1. CdAlAsSe (R3m, No. 160): DFT (LDA) calculated band gap 0.8 eV
2. gamma-gallium monoselenide (R3m, No. 160), Ta_{Ga} (site 2 of 2), 1 in 14: r²SCAN+D3(BJ) lattice constant a 3.776 Å, lattice constant c 24.03 Å, mean distance from the doped site to its 4 nearest neighbours 2.529 Å, change in volume per atom 0.810 %
3. Al₈As₃Sb₅ (Pm, No. 6), P_{Sb} (site 2 of 4), 1 in 20: DFT-HSE06 lattice constant a 5.954 Å, lattice constant b 8.435 Å, lattice constant c 8.439 Å, mean distance from the doped site to its 4 nearest neighbours 2.433 Å, change in volume per atom -1.089 %
4. Au₂AgAlTe₄ (I-42m, No. 121), Mn_{Au}, 1 in 8: r²SCAN+rVV10 density of states within about 0.4 eV of the Fermi level 0.499 states/eV per atom, spin polarisation near the Fermi level 5.16 %, net spin moment of the cell 4.211 μB, largest spin moment on one atom 4.405 μB
5. RuAl₆Si₂ (P31m, No. 157), neutral V_{Si}, 27-atom cell, from the pure elements: r²SCAN+SOC formation energy 1.4 eV
6. InSn₃ (I4/mmm, No. 139), Pb_{In}, 1 in 8: DFT-r2SCAN (remark: doubtful) substitution energy 0.0 eV
7. WRh₃ (I4/mmm, No. 139): DFT-HSE06 density of states within about 0.2 eV of the Fermi level 0.451 states/eV per atom
8. Mg₃CuZn₂CdSi₂ (Amm2, No. 38): rSCAN calculated band gap 0.0 eV
9. scandium oxyiodide, ultrathin sheet: DFT-PBEsol ionization energy 5.7 eV
10. ThNiPb (F-43m, No. 216): DFT (LDA) calculated smallest direct gap 0.337 eV
11. SbTeSe (C2/m): DFT-PBEsol bulk modulus 22 GPa
12. LaYSiO₅ (Pc, No. 7), Sb_{Si} (site 1 of 2), 1 in 4: DFT-PBEsol substitution energy 6.7 eV
13. Mg₂TaPt₃ (P4/mmm, No. 123): OFR2 calculated band gap 0.0 eV
14. Sr₂YO₃ (C2/m, No. 12): DFT-PBEsol volume 15 Å³/atom
15. Ca2Ir2Ga (Immm): DFT-PBEsol density of states within about 0.2 eV of the Fermi level 0.441 states/eV per atom
16. CaMg2P2O8 (P-3): DFT-HSE06 volume 13 Å³/atom
17. PtPd₃Au₂ (P4/mmm, No. 123), (110) surface plane, 11.9 Å film: DFT-r2SCAN calculated band gap 0.0 eV
18. CoAu5In4 (Cm), (010) surface, 6.6 Å film: DFT-HSE06 calculated band gap 0.0 eV
19. Cu₈GaGe₂ (Immm, No. 71): DFT (LDA) density of states within about 0.4 eV of the Fermi level 0.271 states/eV per atom
20. AuAl (P-31m), Sn substituting for Al, 1 in 18: DFT-HSE06 density of states within about 0.4 eV of the Fermi level 0.161 states/eV per atom
21. VCo₂Ni (R-3m, No. 166), (0001) surface plane, 12.0 Å film: DFT-PBEsol (remark: doubtful) net magnetic moment 0.3 μB/atom
22. Sr₂TaNb₄CO₈ (Imma, No. 74), close pair: optB88-vdW (remark: doubtful: it includes the strain energy of another functional's geometry) interaction energy of the pair (negative for attraction) 1.177 eV
23. MgCdZn₂Se₄ (Cm, No. 8), (010) surface plane, 6.2 Å film: HISS calculated band gap 3.3 eV
24. Pd₅AgP (P4/mmm, No. 123), Cd_{Ag}, 1 in 4: rMS-RPBEl density of states within about 0.4 eV of the Fermi level 0.552 states/eV per atom